Simulation summary

* Si4O5N2-on-silicon system with (001) substrate orientation, Si atom (bonded to 1 H at 1.57 Å and 3 Si at 2.39 to 2.44 Å; bonded to the added H; 1.5 Å into the Si from the interface) at interstitial H (charge -1; 0.7 Å into the Si from the interface) in a stack: PBEsol ΔSCF on HSE06 geometries (remark: atoms' shifts narrowly missed their lab check; one small model of the interface; the frozen core made Si's shifts 12% too large in test molecules) core-level Si 2p binding-energy shift (relative to the mean line inside the Si without the defect) -0.27 eV, initial-state part of the Si 2p shift (relative to the mean line inside the Si without the defect) -0.41 eV, final-state (screening) part of the Si 2p shift (relative to the mean line inside the Si without the defect) 0.14 eV